According to LDA, PdNi3Ge4 (Pm) has a ΔH_f of -0.36 eV per atom.

According to PBEsol, NiAs2 (nickel arsenide) (C2/c, No. 15) (remark: doubtful: it includes the strain energy of another functional's geometry) has a ΔH_f of -0.16 eV per atom.

According to PBEsol, cubic SrZrO3 has a ΔH_f of -3.34 eV per atom. Experimentally, SrZrO3 (Pnma) has a formation enthalpy of -1767.3 kJ/mol (298 K).

According to LDA, Pb2SSe (P4/nmm, No. 129) (remark: doubtful: it includes the strain energy of another functional's geometry) has a ΔH_f of -0.52 eV per atom.

At the LDA level, WMoS3Se (P3m1, No. 156) (remark: doubtful: it includes the strain energy of another functional's geometry) shows a ΔH_f of -1.00 eV per atom.

At the PBE+U level, V3Ag2GaO8 (vanadium silver gallium oxide) (C2/m, No. 12) shows a ΔH_f of -1.90 eV per atom.

At the r2SCAN level, the Y-Rh compound YRh5 (P6/mmm, No. 191) (remark: doubtful: it includes the strain energy of another functional's geometry) shows a ΔH_f of -0.33 eV per atom.

According to LAK, IrCoNi6Si8 (Pm) (remark: doubtful: it includes the strain energy of another functional's geometry) has a ΔH_f of -0.35 eV per atom.

At the optB88-vdW level, K3NaW2O6 (P-3) (remark: doubtful: it includes the strain energy of another functional's geometry) shows a ΔH_f of -2.00 eV per atom.

At the PBE+D4 level, cinnabar-type CdTe (P3221) shows a ΔH_f of -0.32 eV per atom. When CdTe (F-43m) is measured, the formation enthalpy is -24 kcal/mol (300 K).

According to PBEsol, Cu2HgSnS4 (copper mercury tin sulfide) (I-42m, No. 121) has a ΔH_f of -0.33 eV per atom.

At the r²SCAN+D3(BJ) level, In2Ga2N3As (P3m1, No. 156) shows a ΔH_f of -0.15 eV per atom.

At the PBEsol level, RbLi2CuO2 (rubidium lithium copper oxide) (I4mm, No. 107) shows a ΔH_f of -1.29 eV per atom.

According to PBE, Ta2H (tantalum hydride) (C2/m, No. 12) has a ΔH_f of -0.09 eV per atom. Experiment gives Ta2H (phase not stated) a formation enthalpy of -32.6 kJ/mol (single crystal, 298 K).

According to MACE-MPA-0 (machine-learned potential), MgZn4O5 (magnesium zinc oxide) (P3m1, No. 156) (P3m1 site ordering, fraction of unlike pairs = 20%) has a ΔH_f of -1.81 eV per atom.

According to MACE-MPA-0 (machine-learned potential), YLuScAlO6 (R3, No. 146) has a ΔH_f of -3.49 eV per atom.

According to PBEsol, Hf3ZrN4 (C2/c) has a ΔH_f of -1.98 eV per atom.

At the MACE-MPA-0 (machine-learned potential) level, BiSbSe3 (Cm, No. 8) (remark: doubtful: it includes the strain energy of another functional's geometry) shows a ΔH_f of -0.26 eV per atom.

At the LDA level, Lu2Hf2O7 pyrochlore (remark: doubtful: it includes the strain energy of another functional's geometry) shows a ΔH_f of -3.90 eV per atom.

At the r2SCAN level, a two-dimensional (2D) nanosheet of NbMoSe4 (niobium molybdenum selenide) (remark: doubtful: it includes the strain energy of another functional's geometry) shows a ΔH_f of -0.84 eV per atom.

According to PBEsol, the Li-Ag-Sn compound Li2AgSn2 (I4_1/amd, No. 141) has a ΔH_f of -0.35 eV per atom.

According to LDA, Mn2InB2 (manganese indium boride) (Cmmm, No. 65) (remark: doubtful: it includes the strain energy of another functional's geometry) has a ΔH_f of -0.22 eV per atom.

According to PBE, SrPd2Ge2 (I4/mmm) has a ΔH_f of -0.70 eV per atom.

According to PBEsol, Zn2TiGeO6 (R3, No. 146) (remark: doubtful: it includes the strain energy of another functional's geometry) has a ΔH_f of -2.02 eV per atom.

According to rSCAN, TlI (thallium iodide) (Cmcm, No. 63) (remark: doubtful: it includes the strain energy of another functional's geometry) has a ΔH_f of -0.85 eV per atom. Measurements on it find a formation enthalpy of -29.7 kcal/mol (298 K).

At the WC level, PbSiCSn (P3m1, No. 156) (remark: doubtful: it includes the strain energy of another functional's geometry) shows a ΔH_f of 0.53 eV per atom.

At the PBE level, Ba2SnTiO6 (Amm2) shows a ΔH_f of -2.67 eV per atom.

At the PBEsol level, La2BiNiO6 (lanthanum bismuth nickel oxide) (P4/mmm, No. 123) shows a ΔH_f of -2.00 eV per atom.

According to PBE+D3(BJ), MoReTe4 (P-6m2) has a ΔH_f of -0.03 eV per atom.

At the PBE level, Sr2TiPbO6 (strontium titanium lead oxide) (P4/mmm, No. 123) shows a ΔH_f of -2.34 eV per atom.

At the r2SCAN level, Ba2ZrNbO6 (barium zirconium niobium oxide) (P4/mmm, No. 123) (remark: doubtful: it includes the strain energy of another functional's geometry) shows a ΔH_f of -3.39 eV per atom.

According to LDA, Al3InP4 (aluminum indium phosphide) (P-43m, No. 215) has a ΔH_f of -0.53 eV per atom.